Calculated properties

formula & system & theory & remark & initial-state In 1s core-level binding energy shift relative to the In average in the defect-free film [eV] & initial-state ΔBE(In 1s) vs. the same atom without the defect [eV] \\
\hline
amorphous InGaZnO4 & In atom (neighbours O at 2.09, 2.12, 2.20 and 2.27 Å; H at 1.82 Å; nearest metal Zn at 3.02 Å; 1.82 Å from the defect) at interstitial H (charge -1; as H on metal; nearest metals In at 1.8 Å, In at 2.0 Å, Ga at 2.7 Å, Zn at 2.7 Å and Zn at 3.0 Å) & r2SCAN meta-GGA & not checked against measurements; a learned potential made the glass; usually not the lowest form at this charge; includes a lasting rearrangement of the glass; without the cell's charged background, about 0.2 eV higher per unit of positive charge; with the core hole its sign may differ & 0.40 & 0.43 \\